First-principles data

At the r²SCAN+rVV10 with HSE06 band edges level, a vacancy on the Zn sublattice in Ag2ZnSiTe4 in I-4 (at the chemical potential limit most favorable to the defect) (remark: further charges may be stable) shows a formation energy with the Fermi level at midgap of -0.01 eV.

At the r²SCAN with HSE06 band edges level, a H self-interstitial in Rb4Mg3H10 in Cmce (equilibrated with the crystal's decomposition phases) shows a formation energy with the Fermi level at midgap of 1.37 eV.